DFT results

With MACE-MPA-0 (machine-learned potential), we obtain for Ni4CoFe2 (space group Imm2) a formation energy per atom of -0.02 eV per atom.

With HSE06 hybrid DFT, we obtain for TlAsP2Se6 (space group P21) (on the lattice of TlAsP2S6) a calculated minimum vertical band gap of 1.441 eV.

Calculations on Tl2GeSe3 (space group P-1) (-1.5% biaxial strain in the (001) plane) with DFT (PBEsol) yield an average volume per atom of 27.7 Å³/atom.

Calculations on ordered RuAs1.5P0.5 (space group Pm) (-2.4% biaxial strain in the (001) plane) with r2SCAN meta-GGA yield an elastic strain energy of 25.03 meV per atom and an average in-plane stress (σxx + σyy)/2 (tensile > 0) of -10.54 GPa.

With Stillinger-Weber (force field), we obtain for Cd2ZnSe3 (space group P3m1) a single-crystal elastic constant C44 of 25.08 GPa, a ν_VRH of 0.279, a longitudinal acoustic velocity (polycrystalline average) of 4.171 km s⁻¹, an aggregate shear-wave velocity VS of 2.310 km s⁻¹ and a ΘD (elastic) of 258.9 K.

Calculations on C8H9NTe (space group P-1) with rVV10 (remark: without LO-TO splitting) yield a highest Γ-point phonon frequency of 3136 cm⁻¹.

With HSEsol, we obtain for NiPtRh4 (space group Pm) a mean density of states in a window of roughly ±0.4 eV centred on EF of 0.479 states/eV per atom, a spin polarization near the Fermi level of -41.74 % and a maximum atom-resolved spin moment of 1.494 μB.

Calculations on gamma-In4Cu9 (at 2.5 GPa) with MN12-SX yield a calculated band gap of 0.00 eV.

Calculations on CdPbSTe (space group I-4m2) with DFT (PBEsol) yield a formation energy per atom of -0.33 eV per atom.

Calculations on ordered MgSn0.5Si0.5N2 (space group I-42m) (at 1.5 GPa) with TPSS yield an average electron effective mass of 0.22 m₀.

Calculations on NaAgZn2F6 (space group P4/mmm) with DFT (PBEsol) (remark: doubtful) yield a mh* (harmonic average over directions) of 1.180 m₀.

Calculations on SrTi3O7 (space group P21/m) (+2% uniaxial strain along [100], other dimensions held) with r2SCAN meta-GGA yield an average nearest-neighbor distance ⟨dNN⟩ of 1.910 Å, a distance from oxygen to the closest atom in its first coordination shell of 1.771 Å and a largest O–ligand distance in the first coordination shell of 2.423 Å.

With r2SCAN meta-GGA, we obtain for Tl2NaLaF6 (space group I4/m) a mh* (harmonic average over directions) of 2.330 m₀.

With DFT-LDA, we obtain for CuCo4Se8 (space group F-43m) a mean density of states in a window of roughly ±0.4 eV centred on EF of 0.583 states/eV per atom.

With SCAN, we obtain for rubidium dibromoiodide (space group R-3m) (remark: doubtful) a mh* (harmonic average over directions) of 2.210 m₀.

Calculations on tetrafluoroethylene (space group P21/c) (at 6 GPa) with revTPSS yield a calculated minimum vertical band gap of 5.565 eV.

With PET-OMAD-S (machine-learned potential), we obtain for In2Ta2C (space group R-3m) a formation energy per atom of -0.38 eV per atom.

Calculations on Fe7Ni2 (space group P-3m1) (+3.6% biaxial strain in the (0001) plane, other dimensions held) with HISS (remark: doubtful: the cells may be in different spin or electronic states, so their differences needn't come from the stated change) yield a magnetic moment of 2.47 Bohr magnetons per atom.

With SevenNet-l3i5 (machine-learned potential), we obtain for LiRbGeF6 (space group P312) (+2% biaxial strain in the (11-20) plane) an average volume per atom of 16.6 Å³/atom.

Calculations on IrCs4S4 (space group C2/m) (+1.5% uniaxial strain along [100]) with HSE06 hybrid DFT (remark: not the ground state) yield a magnetic moment of 0.33 Bohr magnetons per atom.

Calculations on C14H12Cl6Si2 (space group P-1) with PBEsol+D3(BJ) yield a calculated minimum vertical band gap of 4.154 eV.

Calculations on Zn2RbI5 (space group C2) with SCAN yield a mh* (harmonic average over directions) of 1.091 m₀.

With DFT (PBEsol), we obtain for Pt2PdSb2 (space group R-3m) a mean density of states in a window of roughly ±0.2 eV centred on EF of 0.366 states/eV per atom, a VRH shear modulus G of 30.47 GPa, a VRH Young's modulus of 85.42 GPa, a single-crystal elastic constant C11 of 175.3 GPa, a single-crystal elastic constant C12 of 141.9 GPa and a single-crystal elastic constant C13 of 111.5 GPa.

Calculations on Ni6PdPt2Ru3 (space group Pmm2) with r2SCAN meta-GGA yield a calculated band gap of 0.00 eV.